First-principles data

1. Hf2ZnIn in P4/mmm: PET-OMAD-S (machine-learned potential) isotropic shear modulus μ (Hill approximation) 48.56 GPa, VRH-averaged elastic modulus E 126.4 GPa, C11 154.9 GPa, C12 76.57 GPa, C13 86.48 GPa, C33 148.2 GPa
2. ScPtNiSn in F-43m: PET-OMat-S (machine-learned potential) isotropic shear modulus μ (Hill approximation) 20.24 GPa, VRH-averaged elastic modulus E 57.80 GPa, C11 138.3 GPa, C12 130.5 GPa, C44 50.20 GPa, isotropic Poisson ratio (VRH) 0.428
3. TaIr2RuSi2 in I4mm: MACE-MPA-0 (machine-learned potential) isotropic shear modulus μ (Hill approximation) 106.0 GPa, VRH-averaged elastic modulus E 284.9 GPa, highest zone-center phonon frequency of the computed cell 389.9 cm^-1, energy of mixing ΔE_mix (reference states: TaRu3Si2 and TaIr3Si2, both in space group P4/mmm) -40.32 meV/atom, isotropic Poisson ratio (VRH) 0.344, v_L (polycrystal) 5.563 km s⁻¹
4. ScMn4P2 in P42/mnm: SevenNet-l3i5 (machine-learned potential) isotropic shear modulus μ (Hill approximation) 64.23 GPa, VRH-averaged elastic modulus E 173.5 GPa, C11 240.5 GPa, C12 142.4 GPa, C13 183.1 GPa, C33 273.8 GPa